Computed values

pristine (0001) facet of α-phase Al₂O₃, surface Al atom (bonded to 3 O, and to N of the adsorbate; 0.4 Å above the adsorbate-free surface's top heavy atom) beside intact adsorbed SiH2(NEt2)2, coverage 0.73 per nm²; PBEsol ΔSCF on r2SCAN+rVV10 geometries (remark: its lab check passed, but had no case like this; partly dissociated, with a bond stretched by over 18%); Al 2p3/2 chemical shift referenced to the substrate's own Al 2p3/2 line -0.25 eV